DFT results

Task: estimate the DFT-r2SCAN result for AgCuZnSiTe4 (I-4, tetragonal) (temperature: 300).
Answer: max. principal κL (300 K, BTE, r2SCAN) 3.28 W/(m K), mean κ_lat at 300 K with no phonon–isotope scattering (r2SCAN phonon BTE) 3.22 W/(m K), proportion of heat-carrying phonon scattering due to four-phonon interactions in an r2SCAN BTE calculation at 300 K 18.1 %, mean free path above which phonons carry half of the heat at 300 K (Boltzmann transport, r²SCAN) 99.0 nm, lattice thermal conductivity along the a axis at 300 K from the Boltzmann transport equation with r2SCAN 3.28 W/(m K) and κ_lat,b (300 K, BTE, r2SCAN) 3.28 W/(m K)